First-principles data

At the r²SCAN level, niobium arsenide [P4/nmm, #129] shows a basal-plane resistivity scaling figure of merit (ρ0λ) of 14.05 10⁻¹⁶ Ω m² and a bulk resistivity × MFP, c direction of 33.86 10⁻¹⁶ Ω m². According to GGA-PBEsol, WPt2In [P4/mmm, #123] has a basal-plane resistivity scaling figure of merit (ρ0λ) of 10.92 10⁻¹⁶ Ω m², a bulk resistivity × MFP, c direction of 10.70 10⁻¹⁶ Ω m², a Poisson's ratio (Hill) of 0.389, a longitudinal sound velocity vl (polycrystalline) of 3.939 km/s, a transverse acoustic velocity vT in polycrystalline form of 1.679 km/s and a Debye characteristic temperature from elastic data of 223.1 K. At the GGA-PBEsol level, Pt2Si [I4/mmm] (+1% uniaxial strain along [001]) shows a basal-plane resistivity scaling figure of merit (ρ0λ) of 16.82 10⁻¹⁶ Ω m², a bulk resistivity × MFP, c direction of 6.280 10⁻¹⁶ Ω m², an energy relative to the unstrained structure of 0.907 meV per atom and an applied uniaxial stress (σ > 0 for tension) of 1.835 GPa. According to GGA-PBEsol, CaLu2Ru [P4/mmm, #123] has a basal-plane resistivity scaling figure of merit (ρ0λ) of 28.31 10⁻¹⁶ Ω m², a bulk resistivity × MFP, c direction of 16.10 10⁻¹⁶ Ω m², a Poisson's ratio (Hill) of 0.258, a longitudinal sound velocity vl (polycrystalline) of 3.411 km/s, a transverse acoustic velocity vT in polycrystalline form of 1.948 km/s and a Debye characteristic temperature from elastic data of 218.9 K. At the GGA-PBEsol level, YNi2Al [P4/mmm] (on the lattice of ScNi2Al) shows a basal-plane resistivity scaling figure of merit (ρ0λ) of 8.956 10⁻¹⁶ Ω m² and a bulk resistivity × MFP, c direction of 7.171 10⁻¹⁶ Ω m². At the GGA-PBEsol level, Pd3Sn [I4/mmm, #139] shows a basal-plane resistivity scaling figure of merit (ρ0λ) of 13.57 10⁻¹⁶ Ω m² and a bulk resistivity × MFP, c direction of 7.596 10⁻¹⁶ Ω m². According to GGA-PBEsol, Cd2Cu [I4/mmm, #139] has a basal-plane resistivity scaling figure of merit (ρ0λ) of 9.871 10⁻¹⁶ Ω m² and a bulk resistivity × MFP, c direction of 9.326 10⁻¹⁶ Ω m². According to r²SCAN, NiZnAl [P42/mmc, #131] (cell parameters taken from NiZnGa) has a basal-plane resistivity scaling figure of merit (ρ0λ) of 9.230 10⁻¹⁶ Ω m² and a bulk resistivity × MFP, c direction of 13.48 10⁻¹⁶ Ω m².